Calculated properties

gas-phase reaction between W(CH3)6 and CH3 yielding W(CH2)(CH3)5 and CH4 by abstraction by ωB97X-D3(BJ) => C-H distance (reacting bond in the first reactant) 1.10 Å, C-H Mayer bond order (reacting bond in the first reactant) 0.94, Hirshfeld charge on the W in the first reactant 0.64 e, Hirshfeld charge on the C at the reaction site in the first reactant -0.24 e
gas-phase abstraction Sc(Me-amd)3 + H → Sc(CH3NC(CH2)NCH3)(Me-amd)2 + H2, Me-amd: N,N'-dimethylacetamidinate by ωB97X-D3(BJ) => C-H distance (reacting bond in the first reactant) 1.10 Å, C-H Mayer bond order (reacting bond in the first reactant) 0.94, Hirshfeld charge on the Sc in the first reactant 0.50 e, Hirshfeld charge on the C at the reaction site in the first reactant -0.10 e